DFT results

With WC, we obtain for WMo3S8 [P-6m2] an effective mass of electrons of 0.58 mₑ. With r²SCAN+rVV10, we obtain for W₂Mo₂Te₅SSe₂ [Cm] (-2.4% (100) biaxial strain) (remark: doubtful) an effective mass of electrons of 0.47 mₑ. Calculations on CaBaSn2O6 [P4/mmm] (on the lattice of CaPbSn2O6) with r2SCAN yield an effective mass of electrons of 0.23 mₑ. With PBE, we obtain for Cs₂Li₂SiO₄ [P1̄] ((100) in-plane biaxial strain of -3.6%, no out-of-plane cell relaxation) an effective mass of electrons of 0.48 mₑ. Calculations on YNbO4 [Cmmm] with PBE yield an effective mass of electrons of 0.86 mₑ. Calculations on MgZn3S2Se2 [P3m1] (at 2 GPa) with PBE+D3(BJ) yield an effective mass of electrons of 0.16 mₑ. With GLLB-SC, we obtain for Li₂SrGeS₄ [I4̄2m] (-0.8% (001) biaxial strain) an effective mass of electrons of 0.46 mₑ. Calculations on HfSi₅N₈ [Pm] (at the lattice parameters of GeSi₅N₈) with PBE (remark: doubtful) yield an effective mass of electrons of 0.94 mₑ.